Calculated properties

1. α-aluminium oxide (space group R-3c, No. 167), Ge-for-Al substitution neighboring an O interstitial, charge 0, spin 1/2, about C1 symmetry, nucleus: O with 1 Ge at 1.84 Å, 1 O at 1.85 Å and 2 Al at 1.90 to 2.02 Å, part of the defect, 1.85 Å from the atom with the most spin: r²SCAN on HSE06 geometries (remark: this charge is never the stable one) eQV_zz/h at the ¹⁷O nucleus 5.03 MHz, local spin population from Voronoi analysis 0.425 electrons
2. m-hafnium dioxide, Sn-for-Hf substitution neighboring a Zr-for-Hf substitution, charge -1, spin 1/2, about C1 symmetry, nucleus: O with 3 Hf at 2.10 to 2.21 Å and 1 Sn at 2.35 Å, 2.35 Å from the atom with the most spin: r²SCAN on HSE06 geometries (remark: this charge is never the stable one) eQV_zz/h at the ¹⁷O nucleus -1.48 MHz, local spin population from Voronoi analysis 0.053 electrons
3. HfZrO4 (HZO) (space group Pc, No. 7), Ga-for-Hf substitution neighboring a La-for-Zr substitution, polar orthorhombic phase, Hf and Zr in alternate (001) planes, charge -1, spin 1/2, about C1 symmetry, nucleus: O with 1 Ga at 1.93 Å, 1 Zr at 2.10 Å, 1 O at 2.13 Å and 1 La at 2.43 Å, 2.13 Å from the atom with the most spin: DFT-HSE06 (remark: this charge is never the stable one; the sign means little, as η is near 1) eQV_zz/h at the ¹⁷O nucleus -6.40 MHz, η_EFG 0.96
4. HfSiO4 (hafnium orthosilicate) (space group I41/amd, No. 141), P-for-Si substitution neighboring an Y-for-Hf substitution, charge -1, spin 1/2, about C1 symmetry, nucleus: O with 1 P at 1.61 Å and 2 Hf at 2.19 to 2.30 Å, 1.61 Å from the atom with the most spin: r²SCAN on HSE06 geometries (remark: this charge is never the stable one) eQV_zz/h at the ¹⁷O nucleus -5.66 MHz, local spin population from Voronoi analysis 0.035 electrons
5. monoclinic zirconium oxide, Pd-for-Zr substitution, charge -1, spin 1/2, about C1 symmetry, nucleus: O with 2 Zr at 2.00 to 2.08 Å and 1 Pd at 2.24 Å, 2.24 Å from the atom with the most spin: r²SCAN on HSE06 geometries eQV_zz/h at the ¹⁷O nucleus -2.95 MHz, local spin population from Voronoi analysis 0.130 electrons